DFT results

| Formula | Space group | System | Theory | Remark | Result |
|---|---|---|---|---|---|
| RuFeIr₆ | P4/mmm | Os_Fe defect, 1 in 4 | OFR2 | doubtful: it includes the strain energy of another functional's geometry | substitution energy 0.00 eV |
| (100) Ag₂GeSSe₂ surface | Cmc2₁ | 12.1 Å film | hybrid DFT (HSE06) | - | electron affinity 4.27 eV |